Simulation summary

crystal, case, method, remark, result
bare C54-TiSi2(001), "Cl atom (bonded to Si; Cl-Si 2.05 Å; one of 2 alike) of intact adsorbed Si2Cl6, coverage 0.64 per nm²", r²SCAN on r²SCAN+rVV10 geometries, "the thin slab distorts; the surface is metastable, as it has a lower form; partly dissociated, with a bond stretched by over 18%; at best metastable, as a reacted form is lower; a bond of the surface opens", Cl Bader charge (ground state) -0.72 e; initial-state Cl 2p3/2 CLS range over like atoms (max − min) 0.13 eV
gas-phase dissociative electron attachment e⁻ + Ni(MeCp)F → NiF⁻ + MeCp, -, PBE0-D3(BJ)//ωB97X-D3(BJ), not checked against measurements; a ground state's spin is unsure, thermodynamic threshold (T = 0 K) 2.11 eV
amorphous Ga-Zn mixed oxide with a molar Ga-to-Zn ratio of 5:1, "O atom (neighbours Ga at 1.84 Å (which has 3 O), Zn at 1.87 Å (4 O), Ga at 1.94 Å (5 O); 2.63 Å from the defect) at an O vacancy (charge +1; the missing O was bonded to 2 Ga and 1 Zn; nearest metals Ga at 1.6 Å, Zn at 2.0 Å, Ga at 2.5 Å, Ga at 2.8 Å and Ga at 3.2 Å)", LAK on r²SCAN geometries, not checked against measurements; a learned potential made the glass; this form is never the stable one in HSE06, ¹⁷O isotropic hfcc -76.9 MHz; ¹⁷O hyperfine principal value (smallest in magnitude) -67.0 MHz; principal ¹⁷O HFCC (middle in magnitude) -67.8 MHz; ¹⁷O hyperfine principal value (largest in magnitude) -95.8 MHz
H₃PO₄ attack on SiH(NH₂)₂–NHSiH₃ (molecular model of hydrogen-rich SiN_x or polysilazane) in water with cleavage of the Si–N bond, "3 further explicit waters, etchant at 1 mol/L, associative path", r²SCAN-D4/SMD//B3LYP-D4, "this method missed its lab check; in ωB97M-V/SMD it lies below a neighboring minimum, so is no barrier from that side", G(TS4) − G(separated reactants) for H transfer at 25 °C -61.9 kJ mol⁻¹